DFT-PBEsol predicts that a neutral Rb vacancy (VRb) (14-fold site) in Rb3As2 (C2/c) (simulation box of 30 atoms) has an electronic DOS in a window of about ±0.4 eV centered on the Fermi energy of 0.868 states/eV per atom.

hybrid DFT (HSE06) gives FeAs4(001) (C2/m) (9.3 Å thick film) (remark: doubtful: it includes the strain energy of another functional's geometry) a γ_surf of 1.65 J m⁻².